First-principles data

| Crystal | Symmetry | System | Method | Result |
|---|---|---|---|---|
| La3Fe2Cu2Si4 | Immm | neutral Fe vacancy, 33-atom cell, from the pure elements | DFT (PBEsol) | formation energy E$_{f}$ 1.47 eV |
| orthorhombic Fe$_{4}$Co$_{4}$PtNi | No. 38 | (010) surface, 5.4 Å film | DFT (PBEsol) | density of states within about 0.2 eV of the Fermi energy 1.202 states/eV per atom; spin polarization near E$_{F}$ -65.66 %; max. atomic spin moment m$_{s}$ 2.973 μB |
| monoclinic MnN$_{4}$H$_{8}$Cl$_{2}$ (dichlorobis(hydrazine)manganese(II)) | No. 12 | Mn$_{Cl}^{×}$ defect, 30-atom cell | WC | calculated largest spacing between adjacent energy levels near the Fermi level 0.772 eV; calculated electronic gap between occupied and empty levels 0.245 eV |
| rhombohedral Pt$_{2}$S$_{3}$ (platinum sesquisulfide) | No. 166 | - | rVV10 | density of states within about 0.4 eV of the Fermi energy 0.282 states/eV per atom |